perovskite BaTiO3 with 5 Zr for Ti in 8 formula units, one quasi-random cell, stress-free by HSE06 on r2SCAN+rVV10 geometries (remark: not checked against measurements) -> energy of formation from the perovskites, 0.375 BaTiO₃ + 0.625 BaZrO₃ 26.0 meV per formula unit